First-principles data

rhombohedral Y2MgCo5Ni4 (R3m, #160) was studied in GGA-PBEsol (remark: the magnetic order is undecided), where its highest magnetic moment on any atom equals 1.45 μB, its μ0M equals 0.00 T, its absolute value of the spin polarization at EF equals 0.00 % and its energy change from FM to the most stable non-FM ordering equals -3 meV per magnetic atom.
triclinic Cs4CuGaTe4 (P-1, #2) was studied in r²SCAN+rVV10, where its bulk modulus K equals 12 GPa.
Within r²SCAN, orthorhombic Mg2CoB2 (Pbam, #55) is found to have a highest magnetic moment on any atom of 1.17 μB, a μ0M of 0.00 T, an absolute value of the spin polarization at EF of 0.00 % and an energy change from FM to the most stable non-FM ordering of -4.7 meV per magnetic atom.
Within r²SCAN, monoclinic W4Ge3 (C2/m, #12) is found to have a ρ_calc of 11.92 g cm⁻³, a ΔE vs. competing phases of 123 meV per atom, an atomization energy per atom of 6.09 eV/atom and a Fermi-level density of states of 0.31 per eV per atom.
Within LDA against the same structure relaxed again, Bi2O3 (P63mc) (compare: structure) is found to have a LDA energy relative to the lower-energy structure reported for its trial of 29 meV per atom.
LiCa2CuSeS2 (R3m) was studied in r²SCAN, where its modulus of rigidity (G) equals 41 GPa and its modulus of elasticity equals 100 GPa.
The (1 1 -2) surface plane of monoclinic Zr4IrSi4 (C2/m, #12) was studied in r²SCAN, where its workfunction equals 4.39 eV.
Within r²SCAN, tetragonal Nd2Fe2O3Se2 (I4/mmm, #139) (remark: 4f moments left out) is found to have a highest magnetic moment on any atom of 3.19 μB, a μ0M of 0.00 T and an energy change from FM to the most stable non-FM ordering of -46 meV per magnetic atom.
tetragonal YPO4 (I41/a, #88) was studied in r²SCAN, where its high-frequency dielectric constant ε∞ (r2SCAN) equals 3.40.
Cs2KFeF6 double perovskite was studied in r²SCAN+U, where its modulus of rigidity (G) equals 20 GPa and its modulus of elasticity equals 51 GPa.
orthorhombic Al3Si4Sb3 (Pca21, #29) was studied in r²SCAN+rVV10, where its net spin moment equals 0.00 μB/atom.
orthorhombic FeInTe2 (Fdd2, #43) was studied in HSE, where its calculated VBM–CBM gap equals 0.83 eV.
hexagonal ZrRuP2 (P63/mmc, #194) was studied in r²SCAN+rVV10, where its ΔHf equals -0.86 eV/atom.
monoclinic VWNi2 (P21/m, #11) was studied in r²SCAN, where its ΔE vs. competing phases equals 60 meV per atom, its atomization energy per atom equals 5.61 eV/atom and its Fermi-level density of states equals 0.71 per eV per atom.
tetragonal ZnMnCrTe3 (I4mm, #107) was studied in r²SCAN+rVV10, where its ΔHf equals -0.36 eV/atom.
Within GGA-PBEsol, hexagonal Zr2VAl3 (P63/mmc, #194) is found to have a modulus of rigidity (G) of 84 GPa and a modulus of elasticity of 204 GPa.